Simulation summary

- GaSe (gallium selenide) in Fm-3m: PBE+D3(BJ) ΔH_f -0.41 eV/atom; vs measured: GaSe (phase not stated): formation enthalpy -146.4 kJ/mol (298 K)